r²SCAN+rVV10 gives AgAlTe2 (space group I-42d) a Pugh's ratio B/G of 2.94, a longitudinal sound velocity of 3.68 km/s, a speed of sound (transverse waves) of 1.78 km/s, a Debye velocity of 2.00 km/s, a θD of 191 K and a minimal lattice thermal conductivity (k_min) of 0.42 W/(m·K).
r2SCAN meta-GGA gives Ba1 Ge2 Ir3 (space group No. 191) an unscreened Drude plasma energy of 5.10 eV, a minimum unscreened plasma energy over polarizations of 2.91 eV, a lowest plasmon energy of 12.26 eV, a negative of the ratio of the real to the imaginary part of the permittivity at 633 nm of 0.09, a total solar absorptance of an opaque surface of 38 % and a VLT (10 nm film) of 29 %.
r2SCAN meta-GGA predicts that LiSrP3O9 (space group P-1) has a nearest-neighbour P–O distance of 1.49 angstrom, a nearest-neighbour Li–O distance of 1.97 angstrom and a nearest-neighbour Sr–O distance of 2.47 angstrom.
HSE06 hybrid DFT gives AgCu2ZrCl8 (space group P-1) a theoretical electronic band gap of 1.04 eV.
r2SCAN meta-GGA gives Ca1 Sn4 (space group No. 74) an interband contribution to ε2 at 0.5 eV of 153, an interband contribution to ε2 at 0.75 eV of 94, an interband contribution to ε2 at 1 eV of 64, an interband contribution to ε2 at 1.25 eV of 45, an interband contribution to ε2 at 1.5 eV of 36 and an interband contribution to ε2 at 2 eV of 24.
r2SCAN meta-GGA predicts that PbZrF6 (space group Fm-3m) has a volume per atom of 22.4 A^3/atom.
r2SCAN meta-GGA gives La6 N5 O1 (space group No. 12) a reflectance at 450 nm of 20 %, a reflectance at 550 nm of 20 %, a reflectance at 633 nm of 19 % and a reflectance at 650 nm of 19 %.
r2SCAN meta-GGA predicts that 119Sn Mössbauer spectroscopy of Ca3 Pd4 Sn7 (space group No. 12) has a ⟨δ⟩ relative to CaSnO3 or SnO2 of 2.07 mm/s.
r²SCAN+rVV10 gives Al1 Ba1 Bi2 Li1 (space group No. 119) a nearest-neighbour Al–Bi distance of 2.84 angstrom, a nearest-neighbour Li–Bi distance of 2.84 angstrom and a nearest-neighbour Ba–Bi distance of 3.71 angstrom.
r2SCAN meta-GGA gives Au1 Rh2 Sc3 (space group No. 123) a DOS at the Fermi level of 0.44 per eV per atom.
r2SCAN meta-GGA gives H1 Na1 S1 (space group No. 11) an average Bader charge of Na of 0.87 e, an average Bader charge of H of -0.09 e and an average Bader charge of S of -0.77 e.
r2SCAN meta-GGA predicts that YCoSiN (space group P4/nmm) has an interband contribution to ε2 at 3 eV of 7.7 and an interband contribution to ε2 at 5 eV of 7.4.